First-principles data

r2SCAN, averaged at 300 K gives Sr3PbS4 (space group P4/mmm) a mean hole mass of 0.28 mₑ.
r2SCAN meta-GGA gives BaTlSn (space group P3m1, No. 156) a net magnetic moment of 0.00 μB/atom.
HSE06+D3 gives MgAl2Se4 (space group R-3m) a calculated band gap of 2.26 eV.
r2SCAN+rVV10 gives Mg2ScTaO6 (space group R-3) a density of 5.62 g/cm³, an energy above competing phases of 21 meV/atom and a cohesive energy of 6.64 eV/atom.
r2SCAN meta-GGA predicts that filled skutterudite UPt4Ge12 has a formation energy of -0.32 eV/atom.
r2SCAN meta-GGA gives SrVO2N (space group P4mm, No. 99) a density of 4.90 g/cm³ and a cohesive energy of 5.76 eV/atom.
r2SCAN meta-GGA gives VGaAl2 (space group I4/mmm, No. 139) a density of 5.03 g/cm³, an energy above competing phases of -8 meV/atom, a cohesive energy of 3.98 eV/atom and a states at Fermi level of 0.13 per eV per atom.
phonons alone in PBEsol, at 300 K predicts that CsCl-type ScRh has a mean free path of electrons at 300 K of 47.7 nm.
r2SCAN meta-GGA predicts that Pb2TeO5 (space group C2/c, No. 15) has a density-of-states mass of the electrons of 0.79 mₑ, an electron mass in the lightest direction of 0.41 mₑ, an electron mass in the heaviest direction of 0.75 mₑ, an electrons' distance to the next band at their edge of 0.72 eV, a density-of-states mass of the holes of 3.09 mₑ and a hole mass in the lightest direction of 1.06 mₑ.
r2SCAN+rVV10 predicts that gallium(III) telluride (space group Imm2, No. 44) has a formation energy of -0.37 eV/atom. Experimentally, Ga2Te3 (α, F-43m) has a formation enthalpy of -239 kJ/mol.
r2SCAN meta-GGA predicts that BaCu2Sb2 (space group P4/nmm, No. 129) has a width of the hyperbolic range of photon energy of 0.23 eV, a chroma C* of 10, a lightness L* of 69, a redness a* of -3, a yellowness b* of -9 and a least plasma energy over polarisations of 2.37 eV.
r2SCAN+D4, averaged at 300 K gives mercury(II) bromide iodide (space group P42mc, No. 105) a mean hole mass of 1.30 mₑ.
r2SCAN+rVV10 gives AlGe2Se (space group P-3m1) a density-of-states mass of the electrons of 0.98 mₑ, an electron mass in the lightest direction of 0.30 mₑ, an electron mass in the heaviest direction of 0.44 mₑ, an electrons' distance to the next band at their edge of 0.69 eV, a density-of-states mass of the holes of 1.45 mₑ and a hole mass in the lightest direction of 0.30 mₑ.
r2SCAN+rVV10, for the best-conducting or the mean polarisation gives KMg2InP (space group P4/nmm, No. 129) an energy of the lowest plasmon for the best-conducting or the mean polarisation of 11.81 eV.
DFT (PBEsol) gives MgIrPtAl (space group F-43m, No. 216) a density of 12.87 g/cm³ and a states at Fermi level of 0.37 per eV per atom.
HSE06 hybrid DFT predicts that Hg2Nb2O7 (space group Ima2, No. 46) has a calculated least direct gap of 2.74 eV and a calculated band gap with spin-orbit coupling of 2.00 eV. Experiment gives Hg2Nb2O7 (Fd-3m) a band gap of 1.8 eV.
r2SCAN meta-GGA predicts that MoAlB MAB phase (space group Cmcm, No. 63) has a density of 6.41 g/cm³, a cohesive energy of 5.62 eV/atom and a states at Fermi level of 0.216 per eV per atom. In experiments on it, the density is 6.373 g/cm³.
HSE06 hybrid DFT predicts that Cs3Sb2I6Br3 (space group R3m, No. 160) has a calculated band gap of 2.26 eV.
r2SCAN meta-GGA gives Ca2Au3 (space group I4/mmm) a volume of 22.3 Å³/atom.
G0W0@HSE06 predicts that RbIrPbH6 (space group F-43m, No. 216) (start: HSE06) has a least direct gap by G0W0 from HSE06 of 3.77 eV and an excess of the least direct gap over the band gap by G0W0 from HSE06 of 0.00 eV.
PBEsol with the coupling to phonons predicts that Hf2Ni (space group I4/mcm, No. 140) has a Sommerfeld coefficient γ of 10.49 mJ/(mol K²).
r2SCAN+rVV10 gives ordered Rb0.5K0.5GeCl3 (space group P21/m, No. 11) a density of 2.80 g/cm³, an energy above competing phases of 1 meV/atom and a cohesive energy of 3.33 eV/atom.
r2SCAN+rVV10 gives ThPt (space group Cmcm, No. 63) a density of 14.56 g/cm³, an energy above competing phases of -128 meV/atom, a cohesive energy of 7.55 eV/atom and a states at Fermi level of 0.60 per eV per atom.
r2SCAN meta-GGA predicts that beta-uranyl sulfate has a density of 4.89 g/cm³, an energy above competing phases of -82 meV/atom and a cohesive energy of 5.55 eV/atom. As measured, UO2(SO4) (phase not stated) has a density of 5.24 g/cm³.
r2SCAN+rVV10 predicts that V2Mo2O11 (space group C2/m) has a volume of 13.2 Å³/atom.
r2SCAN meta-GGA predicts that Sm3Ga5SiO14 (space group P3, No. 143) (remark: 4f levels left out) has a calculated least direct gap of 4.41 eV.
DFT (PBEsol) gives KNa2S (space group P-3m1) a phonon-limited resistivity at 300 K along the best direction of 11.61 μΩ cm, a ratio of the highest to the lowest resistivity by direction of 186.79, a phonon-limited resistivity at 77 K by Ziman's formula of 3.37 μΩ cm, a rise of the phonon-limited resistivity with temperature at 300 K of 0.35 % per K, a Drude lifetime of the electrons at 300 K of 48.0 fs and a plasma energy in PBEsol of 2.42 eV.
r2SCAN+D4 gives Li5I2Br3 (space group I4/mmm) a net magnetic moment of 0.00 μB/atom.
r2SCAN+rVV10 gives Ag2CdGeS4 (space group Pna21, No. 33) a formation energy of -0.43 eV/atom.
r2SCAN+rVV10 gives LaBiO2Se (space group P4/mmm, No. 123) a density of 7.86 g/cm³ and a cohesive energy of 5.28 eV/atom.
HSE06 hybrid DFT gives YGaS2 (space group R3m, No. 160) a calculated least direct gap of 2.83 eV.
r2SCAN+rVV10 predicts that Zr3Ge (space group I-42m, No. 121) has a formation energy of -0.56 eV/atom.